{"formula": "Hf(NMe2)4 adsorbed on AlN(10-10), with one F on each top Al and one H on each top N", "case": "1.08 intact molecules per nm²", "xc": "r2SCAN+rVV10", "closest bonding distance of adsorbate Hf to surface F [angstrom]": 2.29, "closest bonding distance of adsorbate N to surface Al [angstrom]": 2.16, "d_min(H···N) for N-H···N hydrogen bonds donated by the surface [angstrom]": 2.10, "largest change in hafnium-nitrogen bond length on adsorption [angstrom]": 0.239, "largest change in carbon-nitrogen bond length on adsorption [angstrom]": 0.036, "largest change in carbon-hydrogen bond length on adsorption [angstrom]": -0.010}